Q: What does r2SCAN+rVV10 give for a freestanding HfO2 membrane with (001) faces and 6 cation layers, derived from the antipolar orthorhombic Pbca polymorph (indexed on a 10.0 × 5.2 × 5.0 Å cell, bare, doped with 1 Al for Hf and 1 interstitial H per 52 Å² cell, dopants in the middle layers) (remark: not checked against measurements)?
A: The solution energy (taking up corundum and H2O and giving off monoclinic HfO2) is 1.038 eV per Al and the magnitude of the change on doping in the vacuum-level step is 0.88 eV.

Q: What does one-shot HSE06 on r2SCAN+rVV10 orbitals and geometries give for a (100)-oriented freestanding β-Ga2O3 (C2/m) film 6 cation layers thick (hkl for a, b, c = 12.2, 3.0, 5.8 Å, (2×1) lateral supercell, no adsorbates, 1 Al_Ga in each 35 Å² surface cell, dopants mid-film) (remark: not checked against measurements)?
A: The solution energy (taking up corundum and giving off β-Ga2O3) is 0.055 eV per Al.